| formula | space group | system | theory | remark | density of states within about 0.4 eV of the Fermi energy [states/eV per atom] |
|---|---|---|---|---|---|
| La₂Pt₂PAsO₂ | No. 99 | - | HSE06 hybrid DFT | - | 0.274 |
| TiMo₃Si₂C₆ | No. 156 | nitrogen substitutional on carbon (site 5 of 6), substituted fraction x = 1/24 | r2SCAN meta-GGA | doubtful: the cells may differ in a second way, such as a distortion that only some of them made, so their differences needn't come from the stated change | 0.397 |
| W₃Si₅C₈ | No. 8 | neutral antisite silicon on the carbon sublattice (site 4 of 8), 32-atom simulation cell | r²SCAN+SOC | - | 0.199 |
| HfTa₅N₆ | No. 164 | zirconium substitutional on hafnium, substituted fraction x = 1/4 | r²SCAN+SOC | - | 0.291 |